{"formula": "the reaction cyclo[CCCH2CHCCCHCH]* → cyclo[CCCHCHCCCHCH]* + H* on Al/Ir-terminated IrAl(110)", "xc": "rev-vdW-DF2", "remark": "this method missed its lab check", "activation barrier from the adsorbed reactant [eV]": 1.14}
{"formula": "the reaction Al(CH3)Cl2* → Al(CH3)Cl* + Cl* on Mo(321)", "xc": "optB88-vdW//rev-vdW-DF2", "remark": "the same calculation in rev-vdW-DF2 missed its lab check; the saddle is mainly another motion than the bond's breaking; further bonds break past the saddle; the top lies below the separated reactants or products", "activation barrier from the adsorbed reactant [eV]": -0.01, "energy of the transition state relative to the gas-phase reactant [eV]": -3.04}
{"formula": "the reaction COH* → CO* + H* on Ni(111)", "xc": "r2SCAN+rVV10//rev-vdW-DF2", "remark": "the same calculation in rev-vdW-DF2 missed its lab check", "activation barrier from the adsorbed reactant [eV]": 1.07}
{"formula": "TiBr3* dissociation to TiBr2* and Br* on C54-phase TiSi2(131) with mixed Si/Ti termination (indexed with a < b < c)", "xc": "RPBE//rev-vdW-DF2", "activation barrier from the adsorbed reactant [eV]": 0.62}